Relaxed structures from a DFT study of these cases:
- C on Si's site with added H near the interface of SiO2 on 4H-SiC(11-20)
- C on Si's site near the interface of SiO2 on 4H-SiC(11-20)

They can include metastable forms and reference structures, such as a clean host or a free molecule. Learned potentials proposed many of the starting structures, and made any amorphous part.

A periodic cell (C81H5O57Si105, charge -1), relaxed in r2SCAN:
248
Lattice="10.6618 0 0 0 10.0772 0 0.455 0.5969 26.1351" pbc="T T T"
C 8.102 2.123 0.521
Si 2.803 0.163 0.621
C 2.818 2.086 0.585
C 6.418 9.527 0.614
Si 8.118 0.219 0.713
Si 4.568 5.195 0.717
C 4.549 7.085 0.654
C 10.048 7.23 0.736
Si 6.341 7.632 0.66
Si 1.014 2.64 0.766
Si 6.328 2.733 0.768
C 0.93 4.537 0.775
C 6.334 4.605 0.812
Si 9.918 5.36 0.787
C 1.085 9.521 0.754
Si 1.173 7.677 0.887
Si 9.018 2.737 2.14
Si 0.125 0.178 2.225
Si 5.447 0.157 2.162
Si 3.694 2.676 2.186
C 3.682 4.559 2.235
C 7.268 7.115 2.215
Si 3.717 7.719 2.249
Si 9.045 7.778 2.233
C 3.673 9.624 2.191
C 9.012 9.666 2.226
C 5.46 2.046 2.253
C 0.117 2.062 2.258
C 9.026 4.629 2.269
Si 1.909 5.168 2.289
Si 7.247 5.231 2.308
C 1.98 7.039 2.367
Si 2.8 0.173 3.749
C 2.792 2.065 3.736
C 8.132 2.096 3.719
C 6.356 9.623 3.72
Si 8.127 0.202 3.761
Si 1.01 2.686 3.797
Si 6.349 2.689 3.784
C 1.015 4.568 3.817
C 6.348 4.579 3.809
Si 4.576 5.205 3.782
Si 9.909 5.22 3.814
C 4.61 7.105 3.769
C 9.913 7.122 3.779
Si 1.034 7.725 3.825
Si 6.378 7.739 3.764
C 1.026 9.615 3.761
Si 0.132 0.174 5.313
Si 5.463 0.173 5.287
C 0.128 2.065 5.324
C 5.463 2.066 5.311
Si 3.684 2.688 5.296
Si 9.017 2.701 5.3
C 3.686 4.578 5.312
C 9.019 4.588 5.339
Si 1.911 5.207 5.346
Si 7.242 5.214 5.339
C 1.92 7.104 5.344
C 7.252 7.111 5.303
Si 3.698 7.728 5.31
Si 9.022 7.74 5.319
C 3.688 9.618 5.287
C 9.012 9.632 5.297
Si 2.797 0.17 6.84
Si 8.128 0.182 6.846
C 2.796 2.064 6.83
C 8.129 2.076 6.839
C 4.582 7.104 6.836
C 9.911 7.113 6.85
Si 6.357 7.732 6.844
C 1.019 9.619 6.848
C 6.351 9.622 6.826
Si 1.018 2.69 6.872
Si 6.35 2.694 6.859
C 1.022 4.579 6.875
C 6.356 4.582 6.861
Si 4.577 5.208 6.857
Si 9.912 5.216 6.884
Si 1.026 7.73 6.874
C 5.462 2.067 8.389
C 10.793 2.068 8.408
Si 3.681 2.686 8.383
Si 9.022 2.703 8.398
C 3.683 4.573 8.38
C 9.031 4.589 8.423
Si 1.908 5.205 8.425
Si 7.254 5.214 8.401
C 1.912 7.103 8.397
C 7.248 7.11 8.372
Si 3.687 7.723 8.378
Si 9.022 7.737 8.391
C 3.683 9.613 8.371
C 9.012 9.629 8.38
Si 5.458 10.252 8.378
Si 10.792 10.253 8.399
C 2.791 2.051 9.904
C 8.136 2.095 9.933
Si 6.352 2.694 9.942
C 6.36 4.577 9.908
Si 4.596 5.194 9.911
C 4.583 7.09 9.886
C 9.915 7.117 9.915
Si 1.028 7.723 9.944
Si 6.348 7.736 9.905
C 1.011 9.618 9.933
C 6.345 9.627 9.909
Si 2.788 10.236 9.923
Si 8.126 10.265 9.927
Si 1.016 2.692 9.97
C 1.029 4.574 9.966
Si 9.917 5.229 9.992
Si 3.683 2.663 11.443
C 3.747 4.542 11.425
C 7.237 7.114 11.422
Si 3.692 7.69 11.428
Si 9.008 7.726 11.446
C 3.678 9.576 11.446
C 5.457 2.056 11.475
C 10.787 2.088 11.532
Si 9.022 2.748 11.489
Si 1.977 5.171 11.512
Si 7.215 5.22 11.456
C 1.927 7.071 11.451
C 9 9.618 11.451
Si 5.438 10.246 11.456
Si 10.779 10.252 11.488
C 8.985 4.68 11.557
C 2.776 1.961 12.919
H 10.573 5.011 12.921
C 9.513 5.371 12.907
C 4.637 7.016 12.897
Si 6.361 7.736 12.947
C 8.088 2.049 12.968
Si 6.338 2.684 13.04
C 6.365 4.564 13.009
Si 4.595 5.131 13.006
C 9.81 6.963 12.96
Si 1.018 7.613 13.01
C 0.972 9.541 13.007
C 6.3 9.626 12.986
Si 2.76 10.173 12.993
Si 8.081 10.234 12.98
Si 1.093 2.745 13.079
C 1.393 4.533 13.079
Si 9.018 2.8 14.342
C 9.046 4.708 14.277
Si 3.594 2.573 14.44
Si 3.847 7.649 14.401
C 8.983 9.547 14.448
Si 7.283 5.303 14.471
C 2.075 7.171 14.533
C 7.227 7.16 14.499
Si 8.984 7.69 14.482
C 3.724 9.488 14.487
Si 10.695 10.202 14.5
C 5.383 2.014 14.581
C 10.736 2.03 14.564
C 3.804 4.471 14.632
Si 2.063 5.272 14.588
Si 5.445 10.204 14.583
H 8.491 9.906 15.359
H 2.893 2.063 15.636
O 4.746 7.232 15.748
O 0.996 5.034 15.807
Si 10.059 5.34 15.758
O 9.735 6.949 15.785
O 3.054 9.448 15.813
O 6.188 9.448 15.849
O 8.43 2.45 15.854
O 5.524 2.646 15.905
O 6.501 4.977 15.873
Si 1.771 8.377 15.939
O 0.558 9.454 15.86
O 0.313 2.404 15.994
Si 5.06 4.243 15.999
Si 6.277 7.8 15.969
Si 9.642 2.868 16.868
O 9.562 4.489 17.069
O 1.655 7.585 17.34
O 4.421 4.586 17.44
O 6.93 7.464 17.43
O 9.559 2.169 18.295
Si 1.744 7.772 18.928
Si 7.174 8.101 18.905
Si 4.591 4.269 18.996
O 8.619 8.852 18.962
O 3.323 8.021 19.206
O 5.877 9.046 19.159
O 4.031 2.808 19.321
O 0.651 8.9 19.349
O 6.154 4.308 19.391
O 3.722 10.422 19.617
O 1.421 6.458 19.834
Si 4.418 9.011 19.845
Si 9.303 2.138 19.879
O 3.783 5.319 19.9
Si 9.852 9.213 19.97
O 7.214 7.064 20.144
Si 3.313 1.732 20.249
O 1.722 1.98 20.243
O 7.763 2.423 20.247
O 9.729 0.681 20.378
O 10.184 3.22 20.696
Si 6.881 3.687 20.695
Si 2.492 5.694 20.787
Si 0.997 2.977 21.289
O 1.775 4.387 21.394
O 7.752 4.856 21.372
O 9.738 8.446 21.383
O 4.598 8.643 21.411
Si 7.193 6.35 21.593
O 3.715 1.759 21.813
O 5.785 3.264 21.784
O 3.034 6.599 22.025
O 5.677 6.366 22.178
Si 4.42 7.366 22.385
Si 4.991 2.2 22.679
O 8.136 7.013 22.727
O 1 2.306 22.777
Si 9.003 8.37 22.809
O 5.907 0.923 22.984
O 8.001 9.59 23.13
Si 7.198 0.669 23.922
O 8.08 2.035 23.928
O 4.412 7.897 23.908
O 10.041 3.783 24.047
O 10.144 8.292 23.962
O 4.523 2.879 24.055
Si 0.857 3.137 24.156
O 2.224 4.024 24.334
O 7.592 4.569 24.434
Si 8.645 3.312 24.749
Si 3.633 3.668 25.128
Si 3.963 8.356 25.379
Si 10.305 8.986 25.406
O 6.478 10.477 25.378
O 4.318 5.096 25.527
Si 7.766 5.801 25.506
O 7.447 7.425 25.46
O 0.97 9.962 25.525
O 3.871 9.996 25.478
O 9.15 10.121 25.524
O 0.759 2.457 25.628
H 6.016 2.892 25.736
O 9.376 5.657 25.683
O 2.472 7.749 25.7
H 1.911 5.533 26.041

A periodic cell (C81H5O57Si105, charge -1), relaxed in r2SCAN:
248
Lattice="10.6618 0 0 0 10.0772 0 0.455 0.5969 26.1351" pbc="T T T"
C 8.094 2.116 0.519
Si 2.798 0.157 0.624
C 2.812 2.08 0.584
C 6.411 9.521 0.616
Si 8.111 0.214 0.715
Si 4.562 5.19 0.72
C 4.544 7.079 0.661
C 10.043 7.224 0.737
Si 6.335 7.625 0.662
Si 1.007 2.632 0.762
Si 6.32 2.726 0.766
C 0.923 4.531 0.774
C 6.328 4.598 0.811
Si 9.912 5.354 0.781
C 1.081 9.515 0.759
Si 1.169 7.67 0.888
Si 9.01 2.729 2.136
Si 5.44 0.149 2.165
Si 0.118 0.171 2.228
Si 3.686 2.668 2.187
C 3.675 4.552 2.237
C 7.262 7.107 2.219
Si 9.039 7.771 2.234
C 3.667 9.616 2.196
C 9.006 9.658 2.228
C 5.451 2.038 2.253
C 0.109 2.055 2.256
C 9.017 4.62 2.26
Si 1.901 5.161 2.289
Si 7.239 5.223 2.306
Si 3.711 7.712 2.254
C 1.974 7.032 2.371
C 2.784 2.057 3.738
C 8.123 2.085 3.714
C 6.349 9.613 3.724
Si 2.793 0.165 3.753
Si 8.12 0.192 3.762
Si 1.002 2.678 3.795
Si 6.34 2.679 3.783
C 1.006 4.56 3.815
C 6.338 4.569 3.807
Si 4.566 5.197 3.785
Si 9.899 5.21 3.802
C 4.603 7.097 3.776
C 9.906 7.112 3.781
Si 1.028 7.716 3.828
Si 6.371 7.729 3.768
C 1.019 9.607 3.765
Si 0.126 0.164 5.316
Si 5.456 0.162 5.291
C 0.118 2.055 5.323
C 5.452 2.055 5.311
Si 3.673 2.679 5.298
Si 9.005 2.688 5.291
C 3.675 4.57 5.316
C 9.006 4.575 5.316
Si 1.901 5.199 5.345
Si 7.23 5.202 5.335
C 1.913 7.095 5.349
C 7.244 7.099 5.309
Si 3.691 7.72 5.317
Si 9.016 7.728 5.322
C 3.68 9.609 5.294
C 9.006 9.619 5.3
Si 2.791 0.164 6.847
Si 8.122 0.162 6.849
C 2.784 2.058 6.835
C 8.114 2.055 6.827
C 4.576 7.096 6.846
C 6.344 9.608 6.833
Si 1.006 2.683 6.871
Si 6.337 2.678 6.857
C 1.009 4.571 6.873
C 6.336 4.568 6.857
Si 4.562 5.201 6.862
Si 9.895 5.2 6.853
C 9.906 7.097 6.853
Si 1.02 7.721 6.88
Si 6.352 7.72 6.852
C 1.013 9.611 6.854
C 5.444 2.054 8.389
C 10.78 2.062 8.408
Si 3.667 2.683 8.386
Si 8.998 2.674 8.382
C 3.666 4.572 8.392
C 9.001 4.563 8.361
Si 1.895 5.205 8.422
Si 7.225 5.196 8.395
C 1.912 7.102 8.407
C 7.243 7.093 8.382
Si 3.687 7.722 8.39
Si 9.022 7.714 8.403
C 3.678 9.611 8.384
C 9.013 9.6 8.383
Si 5.456 10.237 8.388
Si 10.786 10.244 8.405
C 8.101 2.02 9.901
C 2.779 2.064 9.915
Si 6.33 2.675 9.938
C 6.312 4.565 9.913
Si 4.545 5.203 9.941
Si 9.898 5.189 9.895
C 4.583 7.098 9.909
C 9.927 7.08 9.924
Si 6.366 7.716 9.929
C 1.011 9.622 9.941
C 6.341 9.604 9.926
Si 2.787 10.248 9.935
Si 8.127 10.205 9.937
Si 1.002 2.694 9.969
C 1.011 4.58 9.962
Si 1.028 7.728 9.954
C 8.934 4.512 11.308
Si 8.98 2.664 11.426
Si 7.221 5.189 11.435
C 7.284 7.083 11.445
Si 3.704 7.723 11.449
C 5.436 2.075 11.487
C 10.763 2.09 11.521
Si 3.656 2.702 11.456
C 3.657 4.582 11.492
Si 1.864 5.236 11.546
C 1.929 7.125 11.482
Si 9.088 7.633 11.521
C 3.678 9.619 11.472
C 9.027 9.568 11.482
Si 5.445 10.258 11.47
Si 10.785 10.258 11.499
H 9.466 4.866 12.197
C 2.721 2.088 12.94
C 4.667 7.055 12.91
C 8.095 2.049 12.968
Si 6.35 2.704 13.039
C 6.394 4.585 13.006
Si 4.616 5.175 13.02
Si 6.41 7.744 12.959
C 1.009 9.637 13.03
C 6.324 9.637 12.99
Si 8.105 10.232 12.998
Si 2.766 10.271 13.013
Si 0.989 2.805 13.089
C 10.055 6.983 13.145
Si 1.103 7.758 13.065
C 1.009 4.735 13.177
C 10.367 5.527 13.674
Si 9.019 2.827 14.361
C 9.178 4.689 14.367
Si 7.403 5.325 14.445
Si 3.891 7.708 14.415
Si 3.589 2.636 14.46
C 7.31 7.185 14.496
C 3.748 9.555 14.493
C 9.01 9.589 14.482
Si 10.711 10.259 14.528
C 5.379 2.054 14.571
C 10.725 2.064 14.585
C 3.797 4.529 14.614
C 2.124 7.244 14.568
Si 9.079 7.733 14.58
Si 5.477 10.24 14.584
Si 2.053 5.36 14.673
H 8.511 9.968 15.382
H 2.892 2.124 15.655
O 4.803 7.278 15.741
O 6.56 4.984 15.816
Si 10.201 5.412 15.766
O 3.106 9.517 15.83
O 6.233 9.48 15.839
O 8.433 2.519 15.881
O 5.508 2.693 15.893
O 9.74 7.006 15.923
O 0.604 9.525 15.881
O 0.32 2.476 15.983
Si 5.095 4.305 15.972
O 1.155 5.062 15.995
Si 6.341 7.83 15.962
Si 1.819 8.454 15.969
Si 9.661 2.972 16.879
O 9.683 4.571 17.135
O 4.488 4.66 17.422
O 6.962 7.495 17.432
O 1.709 7.657 17.36
O 9.571 2.206 18.281
Si 7.203 8.124 18.909
Si 4.614 4.3 18.974
Si 1.768 7.806 18.953
O 8.64 8.885 18.968
O 5.901 9.062 19.169
O 4.035 2.836 19.262
O 3.345 8.044 19.252
O 6.167 4.324 19.4
O 0.674 8.93 19.372
O 3.759 10.45 19.616
O 1.434 6.481 19.835
Si 9.324 2.171 19.862
O 3.794 5.334 19.885
Si 4.447 9.039 19.865
Si 9.87 9.247 19.977
O 7.243 7.081 20.142
Si 3.332 1.769 20.217
O 1.739 2.008 20.223
O 7.783 2.44 20.241
O 9.754 0.718 20.374
O 10.202 3.251 20.688
Si 6.903 3.702 20.697
Si 2.509 5.712 20.78
Si 1.014 2.998 21.276
O 1.797 4.405 21.394
O 7.776 4.872 21.368
O 9.742 8.481 21.389
O 4.628 8.676 21.433
Si 7.214 6.363 21.588
O 3.732 1.815 21.783
O 5.823 3.281 21.802
O 3.058 6.618 22.015
O 5.697 6.383 22.17
Si 4.441 7.383 22.385
Si 5 2.221 22.673
O 8.155 7.017 22.728
O 1.01 2.32 22.762
Si 9.007 8.383 22.81
O 5.893 0.929 22.987
O 7.988 9.587 23.138
Si 7.184 0.668 23.924
O 8.071 2.03 23.93
O 4.422 7.892 23.917
O 10.035 3.775 24.045
O 10.147 8.299 23.963
O 4.519 2.887 24.052
Si 0.854 3.136 24.148
O 2.218 4.027 24.338
O 7.585 4.564 24.433
Si 8.639 3.307 24.746
Si 3.627 3.667 25.127
Si 3.961 8.35 25.383
Si 10.302 8.984 25.409
O 6.469 10.474 25.383
O 4.31 5.095 25.532
Si 7.759 5.796 25.503
O 7.439 7.42 25.463
O 0.968 9.957 25.531
O 3.867 9.989 25.484
O 9.147 10.117 25.529
O 0.757 2.451 25.62
H 6.008 2.886 25.736
O 9.37 5.655 25.675
O 2.47 7.744 25.703
H 1.906 5.526 26.041

A periodic cell (C81H5O57Si105, charge +1), relaxed in r2SCAN:
248
Lattice="10.6618 0 0 0 10.0772 0 0.455 0.5969 26.1351" pbc="T T T"
C 8.105 2.118 0.522
Si 2.805 0.161 0.619
C 2.822 2.083 0.587
C 6.419 9.524 0.611
Si 8.12 0.216 0.71
Si 4.571 5.192 0.717
C 4.552 7.082 0.653
C 10.051 7.225 0.74
Si 6.344 7.628 0.658
Si 1.018 2.637 0.766
Si 6.331 2.728 0.769
C 0.934 4.533 0.778
C 6.337 4.6 0.817
Si 9.922 5.356 0.786
C 1.087 9.517 0.755
Si 1.177 7.673 0.884
Si 9.022 2.733 2.137
Si 0.127 0.175 2.222
Si 5.449 0.154 2.159
Si 3.698 2.673 2.185
C 3.686 4.556 2.241
C 7.27 7.112 2.22
Si 3.72 7.716 2.246
Si 9.047 7.775 2.232
C 3.676 9.62 2.194
C 9.015 9.662 2.228
C 5.463 2.042 2.26
C 0.12 2.059 2.262
C 9.029 4.624 2.275
Si 1.913 5.165 2.287
Si 7.25 5.228 2.309
C 1.984 7.036 2.37
Si 2.803 0.17 3.746
C 2.797 2.062 3.743
C 8.136 2.092 3.726
C 6.359 9.619 3.726
Si 8.13 0.198 3.758
Si 1.015 2.683 3.793
Si 6.354 2.686 3.784
C 1.019 4.564 3.822
C 6.352 4.576 3.819
Si 4.58 5.202 3.782
Si 9.913 5.216 3.813
C 4.613 7.102 3.775
C 9.917 7.118 3.786
Si 1.038 7.722 3.821
Si 6.381 7.735 3.762
C 1.03 9.612 3.765
Si 0.136 0.17 5.307
Si 5.467 0.17 5.284
C 0.132 2.061 5.329
C 5.468 2.063 5.321
Si 3.689 2.685 5.293
Si 9.021 2.696 5.296
C 3.692 4.575 5.324
C 9.023 4.583 5.349
Si 1.916 5.205 5.34
Si 7.247 5.211 5.34
C 7.256 7.107 5.313
Si 3.702 7.726 5.306
Si 9.026 7.736 5.316
C 3.692 9.615 5.294
C 9.016 9.627 5.304
C 1.924 7.1 5.35
Si 2.803 0.168 6.835
Si 8.131 0.176 6.841
C 2.801 2.063 6.84
C 8.131 2.07 6.848
C 4.589 7.101 6.846
Si 6.362 7.73 6.842
C 6.355 9.618 6.836
Si 1.023 2.687 6.863
Si 6.354 2.689 6.858
C 1.028 4.575 6.881
C 6.361 4.578 6.879
Si 4.586 5.207 6.858
Si 9.915 5.211 6.882
C 9.917 7.108 6.861
Si 1.032 7.728 6.867
C 1.024 9.616 6.853
C 5.467 2.065 8.405
C 10.791 2.064 8.41
Si 3.687 2.684 8.379
Si 9.018 2.692 8.394
C 3.702 4.573 8.405
C 9.026 4.579 8.44
Si 1.924 5.205 8.406
Si 7.251 5.209 8.41
C 1.924 7.101 8.404
C 7.253 7.104 8.387
Si 3.699 7.724 8.375
Si 9.027 7.731 8.386
C 3.689 9.613 8.383
C 9.016 9.621 8.389
Si 5.465 10.248 8.377
Si 10.793 10.249 8.387
C 2.788 2.055 9.91
Si 1.016 2.682 9.948
Si 6.348 2.687 9.948
C 1.035 4.568 9.946
Si 4.585 5.203 9.945
C 4.593 7.097 9.909
C 9.933 7.101 9.921
Si 1.038 7.731 9.926
Si 6.367 7.728 9.912
C 1.015 9.618 9.934
C 6.349 9.62 9.928
Si 2.792 10.241 9.914
Si 8.131 10.245 9.927
C 8.132 2.082 9.95
C 6.383 4.575 9.967
Si 9.938 5.213 9.972
Si 3.653 2.675 11.443
C 7.278 7.101 11.448
Si 3.701 7.71 11.428
Si 9.055 7.686 11.449
C 5.432 2.064 11.491
C 10.771 2.062 11.516
Si 9.026 2.719 11.484
C 3.665 4.558 11.487
Si 1.883 5.208 11.484
Si 7.296 5.21 11.496
C 1.929 7.096 11.46
C 3.67 9.601 11.465
C 9.015 9.586 11.467
Si 10.781 10.241 11.471
Si 5.434 10.251 11.455
C 9.141 4.647 11.626
C 2.703 2.042 12.927
C 4.647 7.03 12.904
Si 6.372 7.739 12.94
C 8.077 2.038 12.977
Si 6.321 2.678 13.038
C 6.376 4.56 13.016
C 0.891 4.672 13.044
Si 4.59 5.152 13.004
C 9.947 5.22 12.973
C 9.962 6.896 13.004
Si 1.07 7.685 13.008
C 0.979 9.574 13.015
C 6.299 9.626 12.993
Si 2.747 10.223 12.993
Si 8.075 10.221 12.965
Si 0.977 2.737 13.06
C 9.162 4.676 14.298
Si 3.553 2.588 14.447
Si 8.991 2.745 14.373
Si 7.304 5.288 14.448
Si 3.862 7.671 14.401
Si 8.977 7.677 14.393
C 8.99 9.514 14.431
C 7.253 7.144 14.497
C 2.079 7.196 14.544
C 3.715 9.516 14.488
Si 10.692 10.186 14.502
C 5.345 2.034 14.57
C 10.7 2.002 14.586
C 3.71 4.494 14.58
Si 1.973 5.324 14.579
Si 5.445 10.218 14.586
H 8.471 9.825 15.347
H 2.854 2.087 15.646
O 4.764 7.25 15.742
O 6.486 4.96 15.823
Si 10.063 5.19 15.844
O 3.045 9.491 15.82
O 6.206 9.454 15.837
O 8.386 2.413 15.876
O 5.443 2.683 15.887
O 1 5.056 15.869
O 9.683 6.898 15.908
O 0.517 9.394 15.862
O 10.937 2.418 15.998
Si 5.004 4.285 15.986
Si 6.297 7.81 15.982
Si 1.805 8.401 15.964
H 10.088 7.466 16.592
Si 9.594 2.774 16.92
O 9.531 4.41 17.148
O 1.553 7.585 17.339
O 4.4 4.646 17.423
O 6.98 7.458 17.413
O 9.54 2.051 18.318
Si 1.732 7.8 18.949
Si 7.183 8.087 18.919
O 8.645 8.816 18.94
Si 4.562 4.3 18.992
O 3.307 8.091 19.114
O 5.879 9.023 19.118
O 3.932 2.867 19.29
O 0.635 8.925 19.348
O 6.129 4.29 19.362
O 3.797 10.469 19.589
O 1.423 6.484 19.837
Si 4.421 9.028 19.82
Si 9.276 2.1 19.919
O 3.786 5.387 19.877
Si 9.838 9.193 20.008
O 7.216 7.056 20.148
Si 3.303 1.745 20.242
O 1.7 1.923 20.246
O 7.737 2.422 20.22
O 9.67 0.647 20.444
O 10.18 3.196 20.676
Si 6.856 3.685 20.681
Si 2.489 5.695 20.79
Si 0.994 2.95 21.282
O 1.782 4.36 21.332
O 7.739 4.85 21.346
O 9.727 8.389 21.389
O 4.568 8.619 21.371
Si 7.182 6.338 21.606
O 3.709 1.773 21.802
O 5.763 3.267 21.766
O 3.017 6.589 22.034
O 5.66 6.36 22.163
Si 4.406 7.362 22.382
Si 4.986 2.199 22.679
O 8.12 6.994 22.742
O 0.997 2.307 22.773
Si 8.993 8.349 22.828
O 5.908 0.923 22.971
O 7.996 9.579 23.122
Si 7.195 0.663 23.918
O 8.079 2.028 23.925
O 4.409 7.91 23.895
O 10.039 3.778 24.044
O 10.142 8.279 23.967
O 4.527 2.878 24.054
Si 0.856 3.136 24.158
O 2.226 4.019 24.329
O 7.591 4.564 24.436
Si 8.645 3.306 24.746
Si 3.634 3.666 25.127
Si 3.965 8.356 25.375
Si 10.307 8.981 25.408
O 6.477 10.469 25.375
O 4.319 5.094 25.53
Si 7.769 5.795 25.508
O 7.453 7.419 25.463
O 0.972 9.957 25.528
O 3.875 9.994 25.479
O 9.151 10.115 25.523
O 0.761 2.454 25.63
H 6.015 2.882 25.742
O 9.378 5.648 25.686
O 2.477 7.744 25.701
H 1.914 5.529 26.043

A periodic cell (C81H5O57Si105, charge +1), relaxed in r2SCAN:
248
Lattice="10.6618 0 0 0 10.0772 0 0.455 0.5969 26.1351" pbc="T T T"
C 8.104 2.122 0.523
Si 2.804 0.164 0.622
C 2.819 2.086 0.593
C 6.418 9.527 0.61
Si 8.12 0.219 0.71
Si 4.572 5.194 0.718
C 4.552 7.084 0.657
C 10.05 7.228 0.74
Si 6.344 7.631 0.659
Si 1.016 2.641 0.772
Si 6.33 2.731 0.769
C 0.933 4.537 0.781
C 6.337 4.603 0.818
Si 9.922 5.359 0.787
C 1.087 9.521 0.757
Si 1.175 7.676 0.887
Si 9.021 2.737 2.139
Si 0.126 0.178 2.224
Si 5.449 0.157 2.16
Si 3.698 2.676 2.187
C 3.686 4.559 2.242
C 7.27 7.115 2.221
Si 3.72 7.719 2.248
Si 9.046 7.778 2.232
C 3.676 9.623 2.196
C 9.014 9.665 2.229
C 5.463 2.045 2.26
C 0.119 2.062 2.265
C 9.028 4.628 2.275
Si 1.913 5.169 2.288
Si 7.25 5.231 2.309
C 1.983 7.039 2.372
Si 2.803 0.173 3.748
C 2.796 2.066 3.745
C 8.136 2.095 3.726
C 6.359 9.623 3.726
Si 8.129 0.202 3.758
Si 1.014 2.686 3.795
Si 6.353 2.689 3.784
C 1.019 4.567 3.822
C 6.352 4.579 3.819
Si 4.58 5.206 3.783
Si 9.912 5.219 3.812
C 4.613 7.105 3.776
C 9.916 7.121 3.786
Si 1.037 7.725 3.822
Si 6.381 7.739 3.763
C 1.029 9.615 3.766
Si 0.136 0.173 5.308
Si 5.467 0.173 5.284
C 0.132 2.064 5.331
C 5.468 2.066 5.322
Si 3.689 2.689 5.293
Si 9.02 2.699 5.296
C 3.692 4.579 5.324
C 9.023 4.586 5.348
Si 1.916 5.208 5.339
Si 7.247 5.214 5.34
C 7.256 7.11 5.313
Si 3.702 7.729 5.308
Si 9.026 7.739 5.316
C 3.692 9.618 5.296
C 9.016 9.631 5.305
C 1.925 7.104 5.35
Si 2.803 0.171 6.837
Si 8.131 0.179 6.842
C 2.801 2.066 6.841
C 8.131 2.073 6.849
C 4.589 7.105 6.846
Si 6.363 7.733 6.842
C 6.355 9.621 6.837
Si 1.023 2.69 6.862
Si 6.354 2.692 6.858
C 1.028 4.578 6.879
C 6.361 4.581 6.878
Si 4.586 5.21 6.857
Si 9.915 5.215 6.88
C 9.917 7.111 6.858
Si 1.032 7.731 6.867
C 1.024 9.619 6.855
C 5.467 2.068 8.405
C 10.791 2.067 8.41
Si 3.689 2.688 8.377
Si 9.018 2.695 8.393
C 3.703 4.576 8.403
C 9.026 4.582 8.437
Si 1.925 5.209 8.403
Si 7.251 5.213 8.407
C 1.925 7.105 8.403
C 7.253 7.107 8.386
Si 3.7 7.727 8.375
Si 9.027 7.734 8.385
C 3.69 9.616 8.383
C 9.016 9.624 8.389
Si 5.467 10.25 8.378
Si 10.794 10.251 8.389
C 2.79 2.057 9.909
Si 1.019 2.687 9.942
Si 6.35 2.69 9.947
C 1.035 4.572 9.94
Si 4.587 5.207 9.942
C 4.594 7.1 9.909
C 9.932 7.105 9.915
Si 1.036 7.734 9.926
Si 6.368 7.73 9.914
C 1.016 9.622 9.936
C 6.351 9.623 9.928
Si 2.794 10.243 9.916
Si 8.133 10.245 9.93
C 8.133 2.083 9.95
C 6.383 4.578 9.964
Si 9.938 5.219 9.966
Si 3.659 2.679 11.437
C 7.277 7.104 11.447
Si 3.704 7.713 11.431
C 5.437 2.066 11.492
C 10.77 2.064 11.514
Si 9.024 2.724 11.48
C 3.666 4.561 11.483
Si 1.886 5.218 11.473
Si 7.295 5.215 11.492
C 1.931 7.103 11.459
Si 9.058 7.683 11.454
C 3.674 9.604 11.467
C 9.017 9.587 11.469
Si 10.78 10.238 11.474
Si 5.44 10.251 11.459
C 9.14 4.649 11.617
C 2.706 2.043 12.924
C 4.647 7.034 12.908
C 8.086 2.036 12.984
Si 6.326 2.681 13.038
Si 0.994 2.753 13.027
C 6.376 4.563 13.012
C 0.894 4.676 13.029
Si 4.595 5.16 12.997
C 9.942 5.228 12.96
C 9.955 6.904 12.982
Si 1.056 7.682 13.007
Si 6.382 7.74 12.951
C 0.98 9.581 13.02
C 6.306 9.629 12.995
Si 2.749 10.217 12.995
Si 8.088 10.21 12.98
C 9.156 4.675 14.287
Si 3.565 2.595 14.432
Si 8.987 2.78 14.359
Si 7.308 5.307 14.438
Si 3.857 7.665 14.41
C 9.005 9.511 14.441
C 7.267 7.155 14.498
Si 9.034 7.647 14.469
C 3.711 9.508 14.491
Si 10.699 10.176 14.519
C 5.346 2.03 14.57
C 10.696 2.017 14.556
C 3.713 4.495 14.577
Si 1.975 5.327 14.561
C 2.06 7.189 14.553
Si 5.445 10.209 14.585
H 8.495 9.814 15.364
H 2.851 2.099 15.632
O 4.772 7.24 15.737
O 0.979 4.919 15.831
O 6.501 4.944 15.817
Si 10.029 5.341 15.812
O 9.767 6.938 15.813
O 3.06 9.461 15.824
O 6.203 9.455 15.84
O 8.393 2.43 15.879
O 5.436 2.68 15.891
O 0.569 9.481 15.894
H 0.873 3.286 16.044
Si 5.013 4.289 15.984
Si 6.306 7.808 15.98
Si 1.781 8.396 15.983
O 0.285 2.473 16.051
Si 9.456 2.896 16.988
O 9.523 4.503 17.127
O 1.647 7.566 17.347
O 4.413 4.64 17.426
O 6.963 7.458 17.422
O 9.478 2.14 18.351
Si 7.179 8.095 18.919
Si 4.578 4.281 18.994
Si 1.741 7.771 18.951
O 8.618 8.857 18.963
O 5.871 9.025 19.134
O 3.312 8.054 19.191
O 3.937 2.846 19.27
O 0.636 8.893 19.339
O 6.147 4.247 19.361
O 3.768 10.452 19.582
O 1.428 6.444 19.829
Si 4.42 9.025 19.844
O 3.808 5.358 19.893
Si 9.274 2.111 19.976
Si 9.845 9.187 19.995
O 7.22 7.05 20.14
Si 3.301 1.737 20.234
O 1.701 1.943 20.241
O 7.737 2.399 20.307
O 9.727 0.656 20.416
O 10.188 3.211 20.709
Si 6.849 3.681 20.714
Si 2.506 5.691 20.793
Si 1.01 2.957 21.3
O 1.804 4.361 21.36
O 7.734 4.853 21.357
O 9.732 8.406 21.388
O 4.588 8.651 21.403
Si 7.186 6.347 21.603
O 3.711 1.763 21.792
O 5.737 3.29 21.787
O 3.028 6.605 22.024
O 5.666 6.372 22.163
Si 4.414 7.376 22.389
Si 4.975 2.197 22.685
O 8.126 7.002 22.737
O 1.01 2.302 22.785
Si 8.997 8.358 22.825
O 5.91 0.931 22.969
O 7.999 9.587 23.12
Si 7.196 0.668 23.919
O 8.079 2.033 23.925
O 4.413 7.905 23.907
O 10.04 3.776 24.043
O 10.143 8.285 23.967
O 4.505 2.86 24.063
Si 0.857 3.137 24.166
O 2.221 4.027 24.338
O 7.592 4.567 24.436
Si 8.645 3.309 24.748
Si 3.629 3.668 25.134
Si 3.964 8.358 25.382
Si 10.307 8.985 25.409
O 6.477 10.473 25.374
O 4.321 5.093 25.531
Si 7.769 5.798 25.508
O 7.452 7.422 25.464
O 0.972 9.96 25.53
O 3.874 9.997 25.483
O 9.152 10.119 25.524
O 0.758 2.457 25.637
H 6.014 2.886 25.741
O 9.379 5.649 25.686
O 2.476 7.747 25.704
H 1.914 5.532 26.045
